DFT results

L10 NiCo (space group P4/mmm, no. 123), started as Cmmm / r2SCAN+SOC (remark: doubtful: it includes the strain energy of another functional's geometry) / energy per atom referenced to the P4/mmm structure -1.34 meV/atom
cubic PbTh (space group Pm-3m, no. 221) / PET-OMat-S (machine-learned potential) / energy per atom referenced to the P4/mmm structure 98.21 meV/atom
AuCu2Al (space group F-43m) / RPA@r2SCAN / energy per atom referenced to the P4/mmm structure 15.96 meV/atom
CrCo (space group R-3m) / RPA@r2SCAN / energy per atom referenced to the P4/mmm structure 88.73 meV/atom